According to PET-OMat-S (machine-learned potential), MgSnN2 (#156) (in the MgGeN2 lattice) (remark: without LO-TO splitting) has a highest optical phonon frequency at Γ of 736 cm⁻¹.